1. amorphous InGaZnO4 (a-InGaZnO4), Zn atom (bonded to 4 O; 3.88 Å from the defect) at interstitial H (charge +1; as a hydroxyl; nearest metals Zn at 2.3 Å, Zn at 2.3 Å, Zn at 2.6 Å, Zn at 2.6 Å and In at 2.8 Å): DFT (r2SCAN) (remark: such values missed their lab check; a learned potential made the glass) ⁶⁷Zn quadrupolar coupling constant C_Q 19.8 MHz, asymmetry parameter of the nuclear quadrupole interaction 0.79